At the DFT (r2SCAN) level, C on S's site next to C on S's site in 2H-MoS2 [P63/mmc] (2H polytype, at the measured lattice, charge 0, D3h symmetry, atom: one of the defect's two C, with 1 C and 3 Mo as neighbours) shows an Einstein frequency along the stiffest axis (all other atoms fixed) of 649 cm-1, a ν̃_E (intermediate-stiffness axis, all other atoms fixed) of 643 cm-1 and a lowest vibrational wavenumber from the single-atom partial Hessian (all other atoms frozen) of 600 cm-1.
According to DFT (r2SCAN), O_{C}-C_{Si} in 3C-carborundum [F-43m, #216] (3C polytype, charge +2, C3v symmetry, atom: the defect's O, with 3 Si as neighbours) has an Einstein frequency along the stiffest axis (all other atoms fixed) of 502 cm-1, a ν̃_E (intermediate-stiffness axis, all other atoms fixed) of 498 cm-1 and a lowest vibrational wavenumber from the single-atom partial Hessian (all other atoms frozen) of 425 cm-1.
At the DFT (r2SCAN) level, Si on La's site next to interstitial O in hexagonal La2O3 [P-3m1] (charge -1, at a 4-fold site of O, C1 but nearly Cs symmetry, atom: the defect's Si, with 4 O as neighbours) (remark: the structure may be metastable in r2SCAN) shows an Einstein frequency along the stiffest axis (all other atoms fixed) of 648 cm-1, a ν̃_E (intermediate-stiffness axis, all other atoms fixed) of 596 cm-1 and a lowest vibrational wavenumber from the single-atom partial Hessian (all other atoms frozen) of 591 cm-1.
At the RPBE at r²SCAN's lattice level, Niᵢ-S_{Si} in diamond cubic elemental silicon (charge 0, Cs symmetry, atom: the defect's S, with 1 Ni and 3 Si as neighbours) shows a highest local vibrational mode (LVM) frequency with only this atom allowed to move (64-site supercell, single-k-point sampling) of 329 cm-1.
According to HSE06 at r²SCAN's lattice, S on C's site next to S on C's site in C [Fd-3m] (charge -1, Cs symmetry, atom: the defect's S, with 6 C and 1 S as neighbours) has an Einstein frequency along the stiffest axis (all other atoms fixed) of 790 cm-1.
At the DFT (r2SCAN) level, N_{O}-F_{O} in anatase titanium(IV) oxide [I4₁/amd, #141] (charge 0, Cs symmetry, atom: the defect's F, with 3 Ti, 1 O and 1 N as neighbours) shows an Einstein frequency along the stiffest axis (all other atoms fixed) of 470 cm-1, a ν̃_E (intermediate-stiffness axis, all other atoms fixed) of 269 cm-1 and a lowest vibrational wavenumber from the single-atom partial Hessian (all other atoms frozen) of 195 cm-1.